Mn6CN2 (space group P-31m, #162), H_i^{0} center, 27-atom cell, from the pure elements
functional: WC
remark: doubtful: it includes the strain energy of another functional's geometry
formation energy: -0.16 eV

SrNi2Ge (space group P6_3/mmc, #194), Sr_i^{0} center, 32-atom cell
functional: DFT-r2SCAN
maximum displacement of a host atom from its unrelaxed position: 0.453 Å

Mg2SiGeO6 (space group C2/m)
functional: DFT-PBEsol
excess enthalpy over a mechanical mixture of Cmcm MgSiO3 and Cmcm MgGeO3: 8.461 meV atom⁻¹

Ba2Pt4NiGe3 (space group P-4m2, #115), V_Ge^{0} center (5-fold site), 30-atom cell, from the pure elements
functional: r2SCAN+rVV10
formation energy: 1.66 eV

Zr3Au2Zn4 (space group C2/m)
functional: DFT-PBEsol
near-Fermi-level density of states (DOS, window half-width ≈ 0.2 eV): 0.577 states/eV per atom
isotropic shear modulus μ (Hill approximation): 56.27 GPa
VRH Young's modulus: 147.3 GPa
Poisson's ratio (Voigt–Reuss–Hill average): 0.308
aggregate compressional wave velocity V_P: 4.474 km s⁻¹
speed of sound (shear waves, polycrystal): 2.355 km s⁻¹

CrFe2Rh (space group I4/mmm), (100) surface, 7.2 Å film
functional: DFT-r2SCAN
remark: doubtful
net spin moment: 1.82 μ_B/atom

AuCu2Zn (space group Pmmm), (110) surface, 4.4 Å film
functional: DFT-HSE06
remark: doubtful
work function Φ: 4.55 eV

delta-Sb2Te
functional: r2SCAN+D3(BJ)
near-Fermi-level density of states (DOS, window half-width ≈ 0.4 eV): 0.156 states/eV per atom

ordered Mg0.5Cd0.25Zn0.25O (space group Pm, #6), Mg_Cd^{0} center (site 2 of 2), 32-atom cell, from the pure elements
functional: r2SCAN+D3(BJ)
remark: doubtful: it includes the strain energy of another functional's geometry
formation energy: -3.53 eV

(110) Mg2MnGaN4 surface (space group Pmn2_1, #31), 8.5 Å film
functional: DFT-HSE06
highest spin magnetic moment among all atomic sites: 1.861 Bohr magnetons

Pt2Pd5Al (space group Pbam, #55), V_Pd^{0} center (site 3 of 3), 32-atom cell
functional: r2SCAN+SOC
near-Fermi-level density of states (DOS, window half-width ≈ 0.4 eV): 0.954 states/eV per atom

GeAs2Te4 (space group R-3m, #166), two-dimensional structure, 1 layer
functional: rVV10
electron affinity χ: 4.38 eV